Computed values

Q: What does r²SCAN give for K_C in 4H-silicon carbide (site 2b, first coordination shell 4 × Si, average site–Si distance 1.88 Å)?
A: The nearest-neighbour K–Si distance, charge state +1 is 2.66 Å, the off-center displacement of K (charge state +1) is 0.02 Å, the nearest-neighbour K–Si distance, charge state -1 is 2.70 Å, the off-center displacement of K (charge state -1) is 0.05 Å, the nearest-neighbour K–Si distance, charge state -2 is 2.71 Å and the off-center displacement of K (charge state -2) is 0.05 Å.

Task: estimate the r²SCAN result for K_Ge in GeSi3 in #115 (chemically ordered alloy).
Answer: nearest-neighbour K–Si distance, charge state 0 2.92 Å and off-center displacement of K (charge state 0) 1.10 Å

Task: estimate the DD-RSH-CAM result for K on Si's site in diamond cubic Si in Fd-3m (remark: this charge state isn't settled).
Answer: nearest-neighbour K–Si distance, charge state +2 2.97 Å and off-center displacement of K (charge state +2) 0.48 Å